- tetragonal ordered PbS<sub>0.2</sub>Se<sub>0.4</sub>Te<sub>0.4</sub> (I4mm, #107): r2SCAN+SOC (remark: doubtful: it includes the strain energy of another functional's geometry) formation energy -0.5 eV per atom
- monoclinic La<sub>2</sub>PtSn<sub>2</sub>(010) slab (C2/m, #12), 9.3 Å thick film: BEEF-vdW work function 3.7 eV
- Ni2SiO4 (Fd-3m): vdW-DF2 calculated widest gap near the Fermi level 0.982 eV, calculated gap between filled and empty levels 0.982 eV
- tetragonal Zr<sub>2</sub>AuAl<sub>2</sub>(100) slab (P4/mbm, #127), 16.4 Å thick film: hybrid DFT (HSE06) (remark: doubtful: it includes the strain energy of another functional's geometry) surface energy 2.0 J/m²
- monoclinic FrCdI<sub>3</sub>(001) slab (C2/m, #12), 12.2 Å thick film: r2SCAN+rVV10 ionization energy 6.0 eV
- Hf2FePtSb2 (I-42d): vdW-DF-cx (remark: doubtful) electron effective mass 1.81 electron masses
- monoclinic Sc<sub>6</sub>GeSe<sub>2</sub>S<sub>3</sub> (C2/m, #12), Lu-for-Sc substitution (Lu<sub>Sc</sub>) (site 2 of 2), substitution level 1/18: hybrid DFT (HSE06) density of states within about 0.4 eV of the Fermi level 0.356 states/eV per atom
- hexagonal AuAl (P-6m2, #187), In-for-Al substitution (In<sub>Al</sub>), with 3.7% indium: DFT (r2SCAN) lattice constant a 3.932 Å, lattice constant c 2.802 Å, mean distance from the doped site to its 8 nearest neighbours 2.815 Å, change in volume per atom 0.759 %
- Cs3KNiO4 (Cm): optPBE-vdW (remark: doubtful: it includes the strain energy of another functional's geometry) formation energy -1.2 eV per atom
- trigonal Ba<sub>5</sub>TaNb<sub>3</sub>O<sub>15</sub> (P3m1, #156): DFT-PBEsol calculated band gap 2.9 eV
- Ti6CoGa2 (P-62m): PBEsol+DMFT largest lasting moment of a d shell in the paramagnet 0.249 μB, largest instantaneous moment of a d shell 1.665 μB
- SnSTe (I41md): AM05 density of states within about 0.4 eV of the Fermi level 0.390 states/eV per atom
- monoclinic ordered Mo<sub>0.5</sub>W<sub>0.5</sub>B<sub>2</sub> (Cm, #8): DFT (LDA) calculated band gap 0.0 eV
- SrTaIr2Al (I-4m2), Si substituting for Al, 1 in 5: DFT (r2SCAN) density of states within about 0.4 eV of the Fermi level 0.695 states/eV per atom
- monoclinic Ca<sub>2</sub>HgBr<sub>6</sub> (C2/m, #12): rVV10 volume 31 Å³ per atom
- tetragonal SrPbSe<sub>2</sub>(110) slab (P4/mmm, #123), 9.2 Å thick film: DFT (r2SCAN) electron affinity 3.1 eV
- cubic TaMnCo<sub>2</sub> (Fm-3m, #225), Mo-for-Mn substitution (Mo<sub>Mn</sub>), substitution level 1/8: OFR2 density of states within about 0.4 eV of the Fermi level 0.530 states/eV per atom, spin polarisation near the Fermi level 59.84 %, net spin moment of the cell 45.98 μB, largest spin moment on one atom 3.535 μB
- TiAgAl2 (P4mm), neutral Al vacancy (next to 4 Ag and 8 Al), 32-atom cell, from the pure elements: hybrid DFT (HSE06) (remark: doubtful: it includes the strain energy of another functional's geometry) formation energy 0.3 eV
- rhombohedral CoOsF<sub>6</sub>(11-20) slab (R-3, #148), 13.0 Å thick film: DFT (r2SCAN) electron affinity 6.3 eV
- K3Mn2O8 (R-3m), neutral O vacancy (2-fold site), 26-atom cell: BEEF-vdW density of states within about 0.4 eV of the Fermi level 0.461 states/eV per atom, spin polarisation near the Fermi level 73.73 %, net spin moment of the cell 4 μB, largest spin moment on one atom 1.991 μB
- monoclinic Sb<sub>2</sub>AsTeS (C2/m, #12): DFT (LDA) density of states within about 0.4 eV of the Fermi level 0.105 states/eV per atom
- TiV3 (Cmcm), (001) surface, 8.4 Å film: DFT (LDA) (remark: doubtful: it includes the strain energy of another functional's geometry) surface energy 2.4 J/m²
- tetragonal Ta<sub>8</sub>Mo(101) slab (I4/mmm, #139), 12.3 Å thick film: hybrid DFT (HSE06) (remark: doubtful: it includes the strain energy of another functional's geometry) surface energy 2.9 J/m²
- monoclinic Ba<sub>8</sub>Au<sub>2</sub>P(110) slab (C2/m, #12), 15.9 Å thick film: r2SCAN+D3(BJ)-ATM (remark: doubtful: it includes the strain energy of another functional's geometry) surface energy 0.4 J/m²